Rb2PmTbO4 (P2/m) was studied in r²SCAN, where its conduction-band effective mass equals 0.62 m₀.

Within r2SCAN+rVV10, Y2GeI2 (R-3m, #166) is found to have an electric field gradient Vzz at Y of 0.197 ×10²¹ V/m², an EFG asymmetry (Y) of 0.00, an electric field gradient Vzz at Ge of 0.25 ×10²¹ V/m², an EFG asymmetry (Ge) of 0.00, an absolute value of the nuclear quadrupole coupling constant of germanium of 1.19 MHz and a frequency of the uppermost Ge NQR line of 0.198 MHz.

Y2Mg3In4 (Cmce, #64) was studied in r²SCAN, where its average volume per atom equals 24.5 Å³/atom.

Sc4CuZn (P4/mmm, #123) was studied in r²SCAN, where its wavelength of the dip in reflectivity equals 650 nm and its reflectance at the dip minimum equals 48 %.

Within r2SCAN+rVV10, P2S7 (P-1) is found to have an average partial charge on phosphorus by Bader partitioning of 1.61 e and an average partial charge on sulfur by Bader partitioning of -0.46 e.

Within r²SCAN, Li3LaAs2 (P-3m1) is found to have an occupied As 4p band center relative to the valence band maximum of -1.77 eV.

Tl3Pu2VSe6 (C2/m) was studied in r2SCAN+rVV10, where its net magnetization equals 1.00 μ_B/atom.

Sr6Ag5Zn (Cmmm, #65) was studied in r²SCAN, where its real permittivity ε′ at 633 nm equals -1.2 and its imaginary permittivity ε″ at 633 nm equals 6.5.